{"formula": "Mg2AlBiO6", "sg": "R3", "case": "+1.6% biaxial strain in the (0001) plane, other dimensions held", "xc": "HSE06", "calculated lowest direct bandgap [eV]": 3.138, "ΔE vs. the undeformed cell [meV per atom]": 6.902, "average in-plane stress (tensile positive) [GPa]": 6.664}
{"formula": "Ba2MgAs2", "sg": "Ibam", "xc": "WC", "calculated lowest direct bandgap [eV]": 0.944}